Compound	Symmetry	System	Functional	Remark	Result
LaZrPt	P4/nmm	-	r2SCAN	-	electric field gradient V$_{zz}$ at La -1.77 ×10²¹ V/m²; magnitude of the La quadrupole coupling constant 8.83 MHz; position of the highest-frequency peak in the lanthanum NQR spectrum 1.89 MHz
magnesium beryllium tin arsenide MgBeSn$_2$As$_4$	I$\bar{4}$	Be vacancy (V$_\text{Be}$)	HSE06	further charges may be stable	(0/+) CTL above the VBM 0.42 eV; (0/+) CTL below the CBM 0.85 eV; (2-/0) CTL above the VBM 0.53 eV; (2-/0) CTL below the CBM 0.73 eV
trigonal barium disilicide	-	negative charge carriers (e⁻)	HSE06+SOC	-	S (600 K, doping 1e+18 cm⁻³) -4 μV K⁻¹; S (600 K, doping 1e+19 cm⁻³) -4 μV K⁻¹; S (600 K, doping 1e+20 cm⁻³) -4 μV K⁻¹; S (600 K, doping 1e+21 cm⁻³) -10 μV K⁻¹
RbAuPo	Pmma	-	r2SCAN+rVV10	-	magnitude of the Au quadrupole coupling constant 479 MHz; position of the highest-frequency peak in the gold NQR spectrum 256 MHz
bismuth nickel aluminum oxide Bi$_2$NiAlO$_6$	R3	-	r2SCAN	-	magnon band width 28 meV
mercury cadmium oxide HgCd$_2$O$_3$	R$\bar{3}$m	interstitial Hg (Hg$_\text{i}$)	r2SCAN with HSE06 band edges	further charges may be stable	(+/2+) CTL above the VBM 1.24 eV; (+/2+) CTL below the CBM 0.07 eV; (0/+) CTL above the VBM 1.30 eV; (0/+) CTL below the CBM 0.02 eV
magnesium mercury selenide Mg$_3$HgSe$_4$	Pmn2$_1$	-	r2SCAN+rVV10	-	electric field gradient V$_{zz}$ at Hg 0.53 ×10²¹ V/m²; (V$_{xx}$ − V$_{yy}$)/V$_{zz}$ at the Hg site 0.74; magnitude of the Hg quadrupole coupling constant 4.99 MHz; position of the highest-frequency peak in the mercury NQR spectrum 2.72 MHz
SrBiFeTiO6	R3	-	r2SCAN+U	-	298 K rms displacement ⟨u_c²⟩^(1/2) of titanium atoms 0.060 angstrom; rms displacement of Ti perpendicular to c at 298 K 0.067 angstrom; 298 K rms displacement ⟨u_c²⟩^(1/2) of oxygen atoms 0.085 angstrom; rms displacement of O perpendicular to c at 298 K 0.088 angstrom
MgBa$_2$SbAs	Cmc2$_1$	-	r2SCAN+SOC	The undoped crystal's own electrons and holes change the coefficient by 10 μV/K or more up to 10¹⁸ per cm³ at 900 K, and the second set's often at heavier doping and lower temperature too. Those values hang on the gap, and on giving electrons and holes the same relaxation time. r2SCAN usually makes a gap too narrow. HSE06 gives these bands a gap of 1.24 eV	undoped thermopower at 900 K with ∇T along b -4 μV K⁻¹; intrinsic c-axis thermopower at 600 K -165 μV K⁻¹; intrinsic c-axis thermopower at 900 K -153 μV K⁻¹
YCo5	P6/mmm	-	r2SCAN	-	electron spin polarisation at ε$_F$ -65 %
Mg$_2$AuBi intermetallic	P4/mmm	197Au Mössbauer spectroscopy	r2SCAN	-	Au quadrupole splitting 1.20 mm/s; electric field gradient V$_{zz}$ at Au 11.3 ×10²¹ V/m²; (V$_{xx}$ − V$_{yy}$)/V$_{zz}$ at the Au site 0.00
barium zirconium nitride BaZrN$_2$	P4/nmm	vanadium-on-Zr substitution, growth conditions giving the lowest defect formation energy	r2SCAN with HSE06 band edges	further charges may be stable	E$_{form}$ at the VBM (q = +1) -0.42 eV; E$_{form}$ at the VBM (q = 0) 1.12 eV